Formula  Symmetry  Functional  Total magnetic moment per atom [μ_B/atom]
orthorhombic YMn2Ge2  Fmmm, #69  v2-sregTM  0.81